zinc-blende ZnSe, P substitutional on Se, total spin moment of 0 μB in the +1 charge state and 1 μB in the 0 charge state
functional: DD-r2SCAN
remark: one vibration describes it poorly; from an extrapolated curve; such barriers missed their lab check, and real ones can be far lower
classical capture barrier from the configuration-coordinate curves (hole capture at charge 0): 0.30 eV